First-principles data

Within ωB97X-D3(BJ), the transition state of the gas-phase protolysis Ir(acac)(CO)2 + HBr → IrBr(CO)2 + Hacac (singlet path; Hacac: acetylacetone (enol), acac: acetylacetonate) is found to have a length of the breaking Ir–O bond of 2.08 Å, an order of the breaking iridium-oxygen bond from Mayer analysis of 0.64, a length of the breaking H–Br bond of 1.79 Å, an order of the breaking hydrogen-bromine bond from Mayer analysis of 0.44, a length of the forming Ir–Br bond of 2.93 Å and a MBO of the forming Ir–Br bond of 0.30.